[DFT (LDA)] HfTe₆TiV (space group P3m1), on the lattice of HfZrVTe6: density of states within about 0.2 eV of the Fermi energy = 0.569 states/eV per atom, spin polarisation of the electronic states near the Fermi level = 29.19 %, maximum site-projected spin moment = 1.136 Bohr magnetons
[PW91] AgAl₂Ni (space group R3m), +3% biaxial strain in the (0001) plane, other dimensions held: density of states within about 0.2 eV of the Fermi energy = 0.543 states/eV per atom, ⟨v_F⟩ = 5.152 10⁵ m/s, ⟨σ_∥⟩ (tension positive) = 5.918 GPa
[PBE+D3(BJ)] BrLiNV (space group P6̄m2), at 6 GPa: density of states within about 0.2 eV of the Fermi energy = 0.447 states/eV per atom, spin polarisation of the electronic states near the Fermi level = -10.36 %, maximum site-projected spin moment = 0.771 Bohr magnetons
[DFT (PBEsol)] TiSnSe4, sheet: density of states within about 0.2 eV of the Fermi energy = 0.207 states/eV per atom
[LAK] B2 CoFe: density of states within about 0.2 eV of the Fermi energy = 0.259 states/eV per atom, ⟨v_F⟩ = 8.231 10⁵ m/s, spin polarisation of the electronic states near the Fermi level = 1.75 %, maximum site-projected spin moment = 3.159 Bohr magnetons; vs experiment: ordered moment 3 μB (CuZn type, for Fe, ordered state)
[rSCAN] Re₂ScTaV₂ (space group Imm2), at 8 GPa: density of states within about 0.2 eV of the Fermi energy = 0.388 states/eV per atom
[AM05] CCr₂N (space group R3̄m), spins alternating (0001) planes: density of states within about 0.2 eV of the Fermi energy = 1.079 states/eV per atom, ⟨v_F⟩ = 1.630 10⁵ m/s, maximum site-projected spin moment = 1.723 Bohr magnetons
[LAK] ordered Si₀.₅Sn₀.₅ (space group R3̄m): density of states within about 0.2 eV of the Fermi energy = 0.152 states/eV per atom, ⟨v_F⟩ = 4.380 10⁵ m/s
[DFT (LDA)] AsCu₃SSe₃ (space group R3m): density of states within about 0.2 eV of the Fermi energy = 0.621 states/eV per atom
[DFT (PBE)] Co₄N₄Os (space group P4̄3m) (remark: doubtful): density of states within about 0.2 eV of the Fermi energy = 0.576 states/eV per atom
[AM05] Fe₃Pt₅ (space group Pm): density of states within about 0.2 eV of the Fermi energy = 0.925 states/eV per atom, spin polarisation of the electronic states near the Fermi level = -26.29 %, maximum site-projected spin moment = 2.926 Bohr magnetons
[rSCAN] NbReS4 (space group P-6m2): density of states within about 0.2 eV of the Fermi energy = 0.697 states/eV per atom
[LAK] La2Au4AgAl (space group R-3m): density of states within about 0.2 eV of the Fermi energy = 0.455 states/eV per atom
[DFT (PBEsol)] AlCu₆Sn (space group Pmm2), -1.5% uniaxial strain along [001]: density of states within about 0.2 eV of the Fermi energy = 0.294 states/eV per atom, strain energy = 1.417 meV/atom, uniaxial stress (tension positive) = -1.764 GPa
[optB88-vdW] GaIn₂Sb₃ (space group P3m1) (remark: doubtful): density of states within about 0.2 eV of the Fermi energy = 0.025 states/eV per atom
[WC] Fe2CoPd5 (space group P4/mmm), -1.5% biaxial strain in the (100) plane: density of states within about 0.2 eV of the Fermi energy = 0.686 states/eV per atom, spin polarisation of the electronic states near the Fermi level = -56.02 %, maximum site-projected spin moment = 3.123 Bohr magnetons